DFT results

At the PBEsol+DMFT at 600 K, paramagnetic level, cubic Mg3 Mn1 O4 [No. 221] (double counting: following, bands: pbesol, kelvin: 600) shows a paramagnetic bandgap Eg calculated with DMFT of 3.4 eV, a largest PM-state long-lived site magnetic moment along one axis calculated with DMFT of 4.81 μ_B and a largest equal-time local moment ⟨m_z²⟩^(1/2) from dynamical mean-field theory (DMFT) of 4.83 μ_B.
At the PBEsol+DMFT at 600 K, paramagnetic level, tetragonal Fe5 O8 [No. 96] (double counting: following, bands: pbesol, kelvin: 600) shows a paramagnetic bandgap Eg calculated with DMFT of 1.1 eV, a largest PM-state long-lived site magnetic moment along one axis calculated with DMFT of 4.68 μ_B and a largest equal-time local moment ⟨m_z²⟩^(1/2) from dynamical mean-field theory (DMFT) of 4.71 μ_B.
At the PBEsol+DMFT at 600 K, paramagnetic level, triclinic Cr1 O3 Zn1 [No. 2] (double counting: following, kelvin: 600) shows a paramagnetic bandgap Eg calculated with DMFT of 0.0 eV, a DMFT mass enhancement of 4.30, a DMFT electronic specific heat coefficient per formula unit of 52.1 mJ/(mol K²), a largest PM-state long-lived site magnetic moment along one axis calculated with DMFT of 2.00 μ_B and a largest equal-time local moment ⟨m_z²⟩^(1/2) from dynamical mean-field theory (DMFT) of 2.34 μ_B.
According to PBEsol+DMFT at 600 K, paramagnetic, tetragonal Cr2 Ho2 O7 [No. 88] (double counting: following, kelvin: 600) (remark: 4f levels left out; 4f moments left out) has a paramagnetic bandgap Eg calculated with DMFT of 0.0 eV, a largest PM-state long-lived site magnetic moment along one axis calculated with DMFT of 2.00 μ_B and a largest equal-time local moment ⟨m_z²⟩^(1/2) from dynamical mean-field theory (DMFT) of 2.35 μ_B.